Calculated properties

[PET-OMat-S (machine-learned potential)] trigonal NiRhAl4 [P3m1, no. 156]: average volume per atom = 14.4 Å³ per atom
[HSE06] rhombohedral KUF6 [R-3, no. 148] (remark: doubtful): G_VRH = 4.45 GPa, VRH Young's modulus = 11.59 GPa, elastic tensor component C11 = 24.39 GPa, elastic tensor component C12 = 13.60 GPa, elastic tensor component C13 = 3.34 GPa, elastic tensor component C33 = 10.84 GPa
[rVV10] MnNbSe3 [P21/m], on the lattice of MnVSe3: magnetic moment = 0.00 μB/atom
[PBEsol] orthorhombic Fe5Ni4Si3 [Imm2, no. 44]: enthalpy of formation = -0.34 eV/atom